Computed values

W2Ru3Ir3 (space group P-6m2, #187)
functional: r²SCAN
cell parameter a: 5.479 angstrom
lattice parameter c: 4.373 angstrom

Hf8Ni6CuAu (space group Cm, #8)
functional: PET-OMat-S (machine-learned potential)
formation energy per atom: -0.46 eV atom⁻¹

MnCo2Se6 (space group C2/m)
functional: r2SCAN+rVV10
bulk modulus B_0: 52 GPa

Ca2MgNi2 (space group Immm)
functional: WC
calculated energy gap: 0.00 eV